Simulation summary

* vapor-phase oxidative addition (OA) step RhCl3 + NH3 → RhH(NH2)Cl3: ωB97X-D3(BJ) (remark: a ground state's spin is unsure; a species has a lower, rearranged form) reaction entropy at 298 K and 1 bar -139.5 J/(mol K), zero-point contribution to the reaction enthalpy -1.7 kJ/mol